DFT results

With r2SCAN, we obtain for BeCo (Pm-3m, cubic) an electronic DOS in a window of about ±0.2 eV centered on the Fermi energy of 0.865 states/eV per atom, a mean magnitude of the group velocity on the Fermi surface of 3.744 10⁵ m/s, a spin polarization near the Fermi level of -63.38 % and a largest atomic spin magnetic moment of 0.478 μ_B.